Computed values

Within HSE06 + one-dimensional multiphonon theory, the Pt–Sb complex (Pt_Si–Sb_Si) in Si (net spin 0 μB at charge +1 and 1 μB at charge 0) (remark: from an extrapolated curve; other routes probably dominate; such values missed their lab check badly, and real capture can be far faster) is found to have a direct MPE hole capture cross section at 150 K (initial charge 0) of 2.5e-21 cm², a direct MPE hole capture cross section at 450 K (initial charge 0) of 2.9e-17 cm², a hole capture coefficient Cp at room temperature by direct multiphonon capture, initial charge state 0 of 2.1e-11 cm³/s and an activation energy of the hole capture cross section near 300 K for charge state 0 of 0.22 eV. W on In's site next to interstitial O in InGaZnO4 (P2/m) (with its cations ordered, on the In site with 6 O neighbours at a mean 2.19 Å, net spin 1 μB at charge +2 and 0 μB at charge +1, in a metastable form at charge +1) was studied in HSE06 + one-dimensional multiphonon theory (remark: one charge is never the lowest (negative U); other routes probably dominate; such values missed their lab check badly, and real capture can be far faster), where its direct MPE hole capture cross section at 150 K (initial charge +1) equals 8e-21 cm², its direct MPE hole capture cross section at 450 K (initial charge +1) equals 1.9e-19 cm², its hole capture coefficient Cp at room temperature by direct multiphonon capture, initial charge state +1 equals 5.9e-13 cm³/s and its activation energy of the hole capture cross section near 300 K for charge state +1 equals 0.07 eV.